Ge4Sn2S4TeSe (No. 8), (001) plane strained biaxially by -0.5%
functional: PET-MAD-S 1.6 (machine-learned potential)
remark: doubtful: it relaxed to a cell whose proportions differ from the given one's by over 8%
V/N: 24.5 Å3/atom